Cu2Te2Se (C2/m) (on the lattice of Ag2Te2Se) was studied in WC, where its density of states within about 0.2 eV of the Fermi level equals 0.714 states/eV per atom.